DFT results

## MgCd2HgSe4 (space group I-42m)
PET-OMat-S (machine-learned potential) results
c$_{44}$: 21.93 GPa
Poisson's ratio (Hill): 0.345
polycrystalline longitudinal sound velocity: 3.450 km s⁻¹
polycrystalline transverse sound velocity: 1.680 km s⁻¹
Debye temperature from elastic constants: 182.2 K

## Ba2CaCu2ZnO6 (space group P4/mmm)
SevenNet-l3i5 (machine-learned potential) results
c$_{44}$: 19.01 GPa
Poisson's ratio (Hill): 0.297
polycrystalline longitudinal sound velocity: 4.839 km s⁻¹
polycrystalline transverse sound velocity: 2.600 km s⁻¹
Debye temperature from elastic constants: 342.8 K

## Co2AlGe2 (space group P-3m1)
PET-OMat-S (machine-learned potential) results
c$_{44}$: 56.58 GPa
Poisson's ratio (Hill): 0.298
polycrystalline longitudinal sound velocity: 5.697 km s⁻¹
polycrystalline transverse sound velocity: 3.058 km s⁻¹
Debye temperature from elastic constants: 424.9 K

## tetragonal Au1 Ga3 Sc4 (space group P4/mmm)
SevenNet-l3i5 (machine-learned potential) results
c$_{44}$: 26.48 GPa
Poisson's ratio (Hill): 0.423
polycrystalline longitudinal sound velocity: 3.932 km s⁻¹
polycrystalline transverse sound velocity: 1.435 km s⁻¹
Debye temperature from elastic constants: 180.9 K

## tetragonal Ca1 La4 N4 (space group I4/m)
PET-OMat-S (machine-learned potential) results
c$_{44}$: 50.45 GPa
Poisson's ratio (Hill): 0.262
polycrystalline longitudinal sound velocity: 4.687 km s⁻¹
polycrystalline transverse sound velocity: 2.664 km s⁻¹
Debye temperature from elastic constants: 322.3 K

## trigonal Co1 O6 Pb1 Ru1 (space group P312)
CHGNet 0.3.0 (machine-learned potential) results
c$_{44}$: 17.87 GPa
Poisson's ratio (Hill): 0.277
polycrystalline longitudinal sound velocity: 3.150 km s⁻¹
polycrystalline transverse sound velocity: 1.750 km s⁻¹
Debye temperature from elastic constants: 246.2 K

## Fe2CoPd3Ni2 (space group R3m)
MACE-MPA-0 (machine-learned potential) results
c$_{44}$: 61.76 GPa
Poisson's ratio (Hill): 0.328

## Sr2PtIn6 (space group P-3m1)
PET-OMat-S (machine-learned potential) results
c$_{44}$: 12.68 GPa
Poisson's ratio (Hill): 0.361
polycrystalline longitudinal sound velocity: 2.934 km s⁻¹
polycrystalline transverse sound velocity: 1.368 km s⁻¹
Debye temperature from elastic constants: 152.9 K

## trigonal Au4 Ga3 Sn3 (space group P3m1)
PET-OMAD-S (machine-learned potential) results
c$_{44}$: 19.03 GPa
Poisson's ratio (Hill): 0.398

## In6GaN7 (space group I-4m2)
PET-MAD-S 1.6 (machine-learned potential) results
c$_{44}$: 87.71 GPa
Poisson's ratio (Hill): 0.320
theoretical Vickers hardness (H$_v$, empirical model): 8.875 GPa

## cubic Cu1 In1 Rh1 Zr1 (space group F$\bar{4}$3m)
GGA-PBEsol results
c$_{44}$: 65.26 GPa
Poisson's ratio (Hill): 0.376
polycrystalline longitudinal sound velocity: 4.771 km s⁻¹
polycrystalline transverse sound velocity: 2.129 km s⁻¹
Debye temperature from elastic constants: 281.3 K

## FeIr3Ga2 (space group P4/mmm)
PET-OMat-S (machine-learned potential) results
c$_{44}$: 90.73 GPa
Poisson's ratio (Hill): 0.351
polycrystalline longitudinal sound velocity: 4.625 km s⁻¹
polycrystalline transverse sound velocity: 2.218 km s⁻¹
Debye temperature from elastic constants: 307.4 K

## tetragonal SrCuO$_2$
PET-OMAD-S (machine-learned potential) results
c$_{44}$: 48.68 GPa
Poisson's ratio (Hill): 0.268
polycrystalline longitudinal sound velocity: 5.933 km s⁻¹
polycrystalline transverse sound velocity: 3.341 km s⁻¹
Debye temperature from elastic constants: 471.4 K

## tetragonal Ag2 Pd5 Zr1 (space group I4/mmm)
EAM (force field) results
c$_{44}$: 52.40 GPa
Poisson's ratio (Hill): 0.391
polycrystalline longitudinal sound velocity: 4.040 km s⁻¹
polycrystalline transverse sound velocity: 1.707 km s⁻¹
Debye temperature from elastic constants: 225.9 K

## Au4In5Sn3 (space group I-42m)
PET-OMAD-S (machine-learned potential) results
c$_{44}$: 8.67 GPa
Poisson's ratio (Hill): 0.432

## rhombohedral ordered Cd$_{0.2}$Hg$_{0.4}$Zn$_{0.4}$S (space group R3m)
PET-OMat-S (machine-learned potential) results
c$_{44}$: 19.19 GPa
Poisson's ratio (Hill): 0.334
polycrystalline longitudinal sound velocity: 3.878 km s⁻¹
polycrystalline transverse sound velocity: 1.934 km s⁻¹
Debye temperature from elastic constants: 224.0 K